Calculated properties

According to TASK, defect complex of an oxygen vacancy and an added sulfur atom near the a-Al2O3/a-InGaZnO4 heterointerface (2.4 Å from interface 1 on the amorphous InGaZnO4 side) (remark: one site in one model; one charge is only metastable; the glass itself may hold the carrier; includes a wider rearrangement of the stack; the same calculation in HSE06 missed its lab check) has a transition level above valence band of amorphous InGaZnO4 (+3/+2) of -0.20 eV.
According to HSE06 hybrid DFT, vacant O site near the boundary between non-crystalline SiO2 and non-crystalline InGaZnO4 (model 2) (a-SiO2 side, 1.7 Å from interface 1, site with 2 Si nearest neighbors) (remark: one site in one model; a metastable level; a nearby site is lower; a lower state of another sort isn't counted; includes a wider rearrangement of the stack; not converged with the cell's size; this method missed its lab check) has a transition level above valence band of amorphous InGaZnO4 (+2/+1) of 2.61 eV, a transition level below conduction band of amorphous InGaZnO4 (+2/+1) of 0.02 eV, a transition level above valence band of amorphous SiO2 (+2/+1) of 3.98 eV, a transition level below conduction band of amorphous SiO2 (+2/+1) of 3.49 eV, a transition level above valence band of amorphous InGaZnO4 (+1/0) of 1.84 eV and a transition level below conduction band of amorphous InGaZnO4 (+1/0) of 0.78 eV.